Co5CuAl6 (Cmmm), Mn substituting for Co (site 3 of 3), 20% Mn by BEEF-vdW → near-Fermi-level density of states (DOS, window half-width ≈ 0.4 eV) 0.540 states/eV per atom, spin polarisation near the Fermi level 5.89 %, total spin magnetic moment of the cell 0.431 μB, highest spin moment of any atom 0.289 μB
InAsO4(1 1 0) surface (I41/amd), 9.7 Å thick film by WC (remark: doubtful: it includes the strain energy of another functional's geometry) → surface energy γ 0.7 J/m^2
TaWMo3S10 (Cm), sheet, 1 layer by rVV10 → cleavage energy Ecl 0.5 J/m^2
hexagonal InGdO3, gallium replacing indium (GaIn), substitution level 1/6 by r2SCAN → substitution energy E_sub -0.5 eV
Cu2NiIr(1 1 0) surface (P4mm), 3.7 Å thick film by PBEsol → near-Fermi-level density of states (DOS, window half-width ≈ 0.2 eV) 1.162 states/eV per atom, spin polarisation near the Fermi level -17.76 %, highest spin moment of any atom 0.758 μB
InAlO3 (C2/m) by PBE0@PBE → computed energy gap 5.0 eV
GaPd2Sr(10-10) surface (P63/mmc), 3.8 Å thick film by SOGGA → vacuum work function 2.9 eV
Ni4PtIr3Si8 (Pm), neutral nickel self-interstitial (Ni_i), 32 atoms/cell by HSE06 → near-Fermi-level density of states (DOS, window half-width ≈ 0.4 eV) 0.172 states/eV per atom